First-principles data

| Compound | Space group | System | Method | Remark | Result |
|---|---|---|---|---|---|
| Li₇TaO₆ | R3, rhombohedral | +0.5% biaxial strain in the (10-10) plane | r2SCAN | - | average volume per atom 9.2 Å3/atom |
| Mn₂In₃ | P4/m, tetragonal | on the lattice of Ti2In3 | PBEsol | - | magnetic moment per atom 1.34 Bohr magnetons per atom |
| VCr₅Sn₂ | P4̄m2, tetragonal | on the lattice of VMo5Sn2 | PBEsol | doubtful | magnetic moment per atom 0.17 Bohr magnetons per atom |
| Ba2MnO3 | P-3m1 | - | SCAN | - | largest local spin magnetic moment μ_spin 4.543 Bohr magnetons |
| Hf4SnSe5Te5 | P3m1 | - | r²SCAN+rVV10 | - | enthalpy of formation -1.05 eV atom⁻¹ |
| Hf3NiCo2 | P-3m1 | - | r2SCAN | - | magnetic moment per atom 0.18 Bohr magnetons per atom |
| cubic U₃Si | - | - | r²SCAN-L | - | density of states within about 0.2 eV of the Fermi energy 2.184 states/eV per atom; ⟨v_F⟩ 1.726 10⁵ m/s |
| TiSn₂Pt₂Se₁₀ | P3m1, trigonal | - | PET-OMAD-S (machine-learned potential) | doubtful: it includes the strain energy of another functional's geometry | enthalpy of formation -0.51 eV atom⁻¹ |